Simulation summary

## double perovskite TaCrSr₂O₆
r2SCAN results
total magnetic moment per atom: 0.00 μB/atom

## NiV3O8 (P1)
r²SCAN+U results
theoretical density: 4.12 g cm⁻³
formation energy with respect to competing phases: 51 meV/atom

## Cu₅Ti (112̄1) surface (P6̄2m)
r2SCAN results
specific surface energy: 1.88 J/m^2

## Nb₂NiO₆ (P4₂/mnm)
HSE06 results
theoretical minimum direct energy gap: 3.64 eV
measured: Nb2NiO6 (columbite-type orthorhombic, Pbcn): band gap 2.2 eV

## Al2Te4O11 (P21/c)
HSE06 results
theoretical bandgap energy: 4.07 eV

## Sn2WO5 (P21/c)
HSE06+D3 results
volume per atom: 16.2 Å³/atom

## strontium hexaaluminate (Al₁₂SrO₁₉)
G0W0 with the Bethe-Salpeter equation (from r²SCAN) results
theoretical optical energy gap from BSE on top of G0W0: 7.57 eV
G0W0-BSE energy of the first direct exciton: 7.57 eV
first singlet exciton binding energy using G0W0 levels: 0.433 eV
measured: band gap 7.6 eV (magnetoplumbite, approximate)

## SnIn₃O₆ (R3̄)
isotropic Eliashberg theory in r²SCAN results
isotropic Eliashberg Tc (r2SCAN): 0.0 K

## Zn₄SrGe₂ (Cmmm)
r2SCAN results
volume per atom: 18.6 Å³/atom

## Cu₄SrAs₂ (101̄4) surface (R3̄m)
r²SCAN+rVV10 results
electron work function: 3.81 eV

## Sc2AsSe (P63/mmc)
r2SCAN results
electrical resistivity of a square nanowire 8 nm wide at 300 K (r2SCAN, with any SOC correction): 31.9 μΩ-cm
Drude relaxation time at 300 K (r2SCAN, with any spin-orbit correction): 14.1 fs
phonon contribution to the resistivity at 77 K from Ziman's formula with the r2SCAN functional and any spin-orbit coupling (SOC) correction: 2.99 μΩ-cm
r²SCAN intraband plasma frequency with spin-orbit coupling correction, if any: 3.61 eV
relative increase in electron-phonon resistivity with temperature at 300 K in r²SCAN (spin-orbit correction included, if any): 0.381 % per K
resistivity along the most resistive direction divided by that along the least resistive (r²SCAN, any spin-orbit correction included): 3.86

## A15 Ti3Ir (Pm-3n)
r2SCAN results
vF (rms): 2.59 10⁵ m/s
unscreened plasma frequency along a: 3.23 eV
plasma frequency for light polarized along b: 3.23 eV
intraband plasma frequency for c-axis polarisation: 3.23 eV

## Hf₂CoN₂ (I4/mmm)
r²SCAN, for the best-conducting or the mean polarisation results
remark: above a zero of ε1 at 1.30 eV that is too damped to count
lowest plasmon energy (best-conducting or mean polarization): 18.97 eV

## In2SiO5 (C2/c)
PBE0 results
volume per atom: 12.5 Å³/atom

## In₄Se₃ (Pnnm), temperature: 600, bands: hse06, carriers: electrons, doping: 19
strained cells' stresses (r²SCAN+rVV10) results
longitudinal modulus M passed to AMSET: 58 GPa

## Gd3AsO7 (Pnma)
r2SCAN results
volume per atom: 12.7 Å³/atom

## BeHgS₂ (I4̄2d)
r2SCAN results
static relative permittivity: 14.9

## ordered ZnTe₀.₂Se₀.₈ (P3m1)
r²SCAN+rVV10 results
theoretical density: 5.43 g cm⁻³
formation energy with respect to competing phases: 24 meV/atom
cohesive energy: 2.92 eV per atom

## CuCaGe (101̄1) surface (P6̄m2)
r2SCAN results
specific surface energy: 0.73 J/m^2

## RuZr₆O (P1̄), no spin
r2SCAN results
volume per atom: 19.2 Å³/atom

## NaNb₂O₈As (P2₁/c)
Boltzmann equation in r²SCAN results
wave-like tunneling fraction of the lattice thermal conductivity at 300 K from the Boltzmann transport equation with r2SCAN: 30.49 %
max-to-min anisotropy ratio of the phonon thermal conductivity at 300 K from r²SCAN BTE calculations: 2.34
lowest directional κL at 300 K (r2SCAN, phonon BTE): 1.19 W/m-K
mean phonon Γ/ω at 300 K (r2SCAN BTE): 2.85 %
Tr(κL)/3 (r2SCAN, T = 300 K): 1.87 W/m-K

## MgFe3Cr8O16 (P-4m2)
r²SCAN+U, with HSE06's ε∞ results
maximum electromechanical coupling coefficient k_t²: 0.0 %
maximum longitudinal piezoelectric voltage coefficient: 4.3 mV m/N
highest thin-film figure of merit for energy harvesting (e31,f²/ε): 0.2 GPa
highest piezoelectric coupling k² for thickness-shear vibration: 0.1 %

## Ga₂Nb₃ (221) surface (P4/mbm)
r2SCAN results
specific surface energy: 2.41 J/m^2

## W₃V (Immm), spin-orbit: if heavy
the Boltzmann equation for a metal (on r²SCAN's electron-phonon coupling, with PBEsol's spin-orbit correction) results
resistivity due to phonon scattering at 300 K, calculated with the r2SCAN functional and any correction for spin-orbit interaction: 5.09 μΩ-cm
ρph(300 K) along the most conductive axis: 4.76 μΩ-cm
maximum-to-minimum directional resistivity ratio: 1.17
r2SCAN electron mean free path at 300 K, including any spin-orbit correction: 22.7 nm
Drude relaxation time at 300 K (r2SCAN, with any spin-orbit correction): 25.3 fs
electrical resistivity of a square nanowire 8 nm wide at 300 K (r2SCAN, with any SOC correction): 18.1 μΩ-cm

## W₂NbB₄ (Immm)
the Boltzmann equation for a metal (r²SCAN, scaled by Ziman's formula, with PBEsol's spin-orbit correction) results
phonon contribution to the resistivity at 77 K from Ziman's formula with the r2SCAN functional and any spin-orbit coupling (SOC) correction: 2.02 μΩ-cm

## Ag₇Pt₅ (P3̄m1)
r²SCAN+rVV10 results
total magnetic moment per atom: 0.00 μB/atom

## Zr2Ni (I4/mmm)
r2SCAN results
hyperbolic bandwidth: 0.00 eV
C* value in CIELAB colour space: 4
L* value: 81
a* value: 0.00
b* value: 4
lowest principal plasma energy: 3.71 eV

## Ir₂Si (Pnma)
G0W0 from r²SCAN results
inelastic lifetime τ of 2 eV electrons in the G0W0 approximation: 6.4 fs
inelastic mean free path of electrons at 2 eV from one-shot GW: 3.1 nm
inelastic mean free path of electrons at 5 eV from one-shot GW: 1.8 nm
τh at 2 eV (G₀W₀): 6.2 fs
hole λ_inel (2 eV, G₀W₀): 1.4 nm

## Ge2MoO5 (P21/c)
r²SCAN+rVV10 results
formation energy: -1.66 eV per atom

## ordered ZnSn₀.₅Si₀.₅P₂ (I4̄)
G0W0 from r²SCAN, with spin-orbit coupling where it matters, averaged at 300 K, over all directions results
average electron effective mass me* from G0W0: 0.56 m_0

## Al₅Er₃O₁₂ (Ia3̄d)
r²SCANh results
remark: 4f levels left out
theoretical minimum direct energy gap: 6.22 eV

## Lu3Al (P63/mmc)
r2SCAN results
theoretical density: 9.30 g cm⁻³
formation energy with respect to competing phases: 27 meV/atom
cohesive energy: 4.36 eV per atom
total density of states (TDOS) at EF: 1.04 per eV per atom